First-principles data

crystal; space group; system; method; result
HgPo(10-10); P3_121; 5.3 Å film; DFT-PBEsol; ionization energy 4.55 eV
Ba2Mg3In4Al; P-4m2; Pb substituting for In (site 3 of 3), 1 in 16; DFT-PBEsol; energy of substitution -0.13 eV